Simulation summary

Within r2SCAN meta-GGA, CaCdPH (space group P63mc) (+2% biaxial strain in the (0001) plane, other dimensions held) is found to have a strain energy of 6.431 meV per atom and a mean in-plane stress (negative in compression) of 2.705 GPa.

Ba2TiPbO6 (space group P4/mmm) was studied in MACE-MPA-0 (machine-learned potential), where its elastic stiffness constant C44 equals 66.12 GPa, its Poisson's ratio (Hill) equals 0.262, its polycrystalline longitudinal sound velocity equals 5.538 km s⁻¹, its isotropic aggregate VS equals 3.144 km s⁻¹ and its θD from the mean sound velocity equals 424.3 K.

tetragonal ordered SrSe0.8Te0.2 (space group I4/m, tetragonal) was studied in DFT (PBEsol), where its calculated smallest direct gap equals 2.246 eV.

trigonal Ga6N2P3As (space group P3m1, trigonal) was studied in MACE-MPA-0 (machine-learned potential), where its formation energy per atom equals -0.23 eV atom⁻¹.

Within RPA@PBEsol, L10 CoNi (space group P4/mmm) (started as Cmmm) (remark: doubtful: it includes the strain energy of another functional's geometry) is found to have a formation energy per atom of 0.00 eV atom⁻¹.

monoclinic PbSnRh6 (space group Cm, monoclinic) was studied in AM05 (remark: doubtful: it includes the strain energy of another functional's geometry), where its energy relative to the ordered Cmmm structure equals -2.164 meV per atom.

Within HSE06 hybrid DFT, TiVO4 (space group C2/m) is found to have a calculated band gap Eg of 2.69 eV.

tetragonal Ag4HfSc5 (space group P4/mmm, tetragonal) was studied in r2SCAN meta-GGA, where its density of states N(E) averaged over approximately EF ± 0.2 eV equals 0.823 states/eV per atom, its Voigt–Reuss–Hill shear modulus equals 37.66 GPa, its Young's modulus (Voigt–Reuss–Hill average) equals 98.62 GPa, its elastic stiffness constant C11 equals 128.5 GPa, its elastic stiffness constant C12 equals 61.05 GPa and its elastic stiffness constant C13 equals 70.46 GPa.

Within r2SCAN meta-GGA, tetragonal Al5TaTi4 (space group P4/mmm, tetragonal) (+1.6% biaxial strain in the (001) plane) is found to have an atomic volume of 16.4 Å3/atom.

trigonal MoCsTeO6 (space group P312, trigonal) was studied in DFT (PBEsol), where its calculated band gap Eg equals 0.00 eV.

Within r²SCAN+rVV10, orthorhombic AgK7O4 (space group Imm2, orthorhombic) is found to have a calculated band gap Eg of 0.62 eV.

Within HSEsol, tetragonal MoTi2Ge2 (space group P4/mbm, tetragonal) (remark: without LO-TO splitting) is found to have a highest phonon wavenumber at q = 0 (without LO–TO splitting) of 355 cm-1.

Within SevenNet-0 (machine-learned potential), tetragonal AgCuNi8La4Sb6 (space group I-42m, tetragonal) is found to have a formation energy per atom of -0.62 eV atom⁻¹.

vacancy-ordered double perovskite SnK2Cl6 (space group Fm-3m, cubic) was studied in r2SCAN meta-GGA, where its effective mass of electrons equals 0.48 m₀.

Within DFT (PBEsol), orthorhombic BiIn2S4 (space group Imma, orthorhombic) is found to have a calculated band gap Eg of 0.00 eV.

Within TPSS, monoclinic GaTl2Cs3O6 (space group C2/m, monoclinic) (+1.5% biaxial strain in the (010) plane) is found to have a calculated band gap Eg of 1.29 eV.